Computed values

| compound | symmetry | system | method | remark | result |
|---|---|---|---|---|---|
| YNi4Al | Cmmm | - | HSE06 | - | DOS near EF (about ±0.2 eV) 0.332 states/eV per atom |
| GaInPt10 | C2/m, no. 12 | - | HSE06 | - | average volume per atom 15.4 Å^3/atom |
| PtSb2Zr6 | P-62m, no. 189 | ε_biax = +1.2% in the (11-20) plane | r²SCAN | - | cell length a 7.901 Å; unit cell dimension c 3.759 Å; density 8.145 g cm⁻³; mean nearest-neighbour distance 2.880 Å; minimum distance from Sb to its nearest neighbors 2.987 Å; longest Sb–X distance (X = first-shell neighbor) 3.055 Å |
| MgRh5 | P-62m | - | HSE03 | without LO-TO splitting | ω_max(Γ) 319 cm⁻¹ |
| CaIr2Ti | P4/mmm, no. 123 | - | MACE-MPA-0 (machine-learned potential) | - | G_Hill 51.92 GPa; aggregate Young's modulus Y (VRH) 138.8 GPa; c11 215.3 GPa; c12 89.91 GPa; c13 104.2 GPa; c33 257.1 GPa |
| Zn2InGa | P4/mmm | - | r²SCAN | - | E_f 0.14 eV per atom |
| Ba2SnF8 | C2/m | - | MS1 | - | conduction-band effective mass 0.81 m_0 |
| AsNbPTa | Cm, no. 8 | - | PBEsol | - | B0 196 GPa |
| InSn2Te3 | C2/m, no. 12 | - | r²SCAN+SOC | - | computed E_gap 0.00 eV |
| Cl2F6IRb3 | C2/m, no. 12 | - | HSE06 | doubtful: it includes the strain energy of another functional's geometry | mixing enthalpy with respect to R-3m RbClF2 and R-3m RbIF2 3.009 meV per atom |
| Rh4IrAl5 | P4/mmm | - | PET-OMat-S (machine-learned potential) | without LO-TO splitting | ω_max(Γ) 400 cm⁻¹ |
| CsNO2 (cesium nitrite) | Cm, no. 8 | - | PBEsol+D3(BJ) | doubtful | direction-averaged hole mass mh (harmonic mean) 3.175 m_0 |